{"compound": "monoclinic Pb2ZrSnSe6", "space_group": "Cm", "method": "DFT (r2SCAN)", "average Se-site bond length (2 nearest neighbors) [Å]": 2.736}